First-principles data

1. K3NbS4 (space group I-43m), on the lattice of Tl3NbS4: HSE06 hybrid DFT calculated band gap 3.14 eV
2. Zn4FeMn (space group P4/mmm, tetragonal): BLYP calculated band gap 0.00 eV
3. Ga7NAs6 (space group R3m), on the lattice of In7NAs6: HSE06 hybrid DFT calculated band gap 0.00 eV
4. PdLiKCl6 (space group P312, trigonal), -0.8% equibiaxial strain in (11-20): HSE06 hybrid DFT calculated band gap 2.70 eV
5. GaNi2V (space group P4/mmm, tetragonal): MS0 calculated band gap 0.00 eV
6. Zn3Mg2S5 (space group R3m, rhombohedral), shear strain of +1.12% between the [1-100] and [11-20] directions: DFT (PBEsol) calculated band gap 2.26 eV
7. InBiPb2S5 (space group Cmc21, orthorhombic): CAM-B3LYP calculated band gap 5.03 eV
8. AlSb, -1.2% equibiaxial strain in (001): DD-RSH-CAM calculated band gap 1.59 eV [measured: unstrained AlSb (F-43m): band gap 1.58 eV (indirect)]
9. VZn2Ga (space group C2/m): r²SCAN+SOC calculated band gap 0.00 eV
10. BN (space group Fmm2, orthorhombic), shear strain of +1.5% between the [100] and [010] directions: DFT-LDA calculated band gap 3.16 eV [measured: unstrained BN (h-BN, P63/mmc): band gap 6.1 eV]
11. Na3As-type Li3P: rSCAN calculated band gap 1.04 eV
12. TaInSe4 (space group P2/c, monoclinic): HSE06 hybrid DFT (remark: doubtful) calculated band gap 0.23 eV